{"formula": "monoclinic hafnium dioxide", "sg": "P2_1/c, #14", "case": "point defect B_{i}, in its lowest form at each charge", "xc": "HSE06", "remark": "not checked against measurements", "(+1/-1) charge transition level above the VBM at -1.5% hydrostatic volume change [eV]": 4.886, "(+1/-1) charge transition level above the VBM at +1.5% hydrostatic volume change [eV]": 4.906, "Fermi level above EV at which the stable charge state changes between +1 and -1, with -2% biaxial strain in the (001) plane [eV]": 5.036, "Fermi level above EV at which the stable charge state changes between +1 and -1, with +2% biaxial strain in the (001) plane [eV]": 4.820, "CTL (+1/-1) referenced to the valence band edge at -1% strain, uniaxial loading along [100] [eV]": 4.880, "CTL (+1/-1) referenced to the valence band edge at +1% strain, uniaxial loading along [100] [eV]": 4.897}